formula; system; method; softest optical mode frequency at q = 0 (negative if unstable) [cm⁻¹]
orthorhombic BaSi2; uniaxial strain ∥ [010]: -3%, transverse dimensions constant; PBEsol; 54.68